According to DFT-LDA, BrCsI2Pb in No. 123 (remark: doubtful) has an energy per atom referenced to the Pmmm structure of 5.74 meV per atom.
According to EAM (force field), D03 AlCu3 has an energy per atom referenced to the Pmmm structure of 60.21 meV per atom.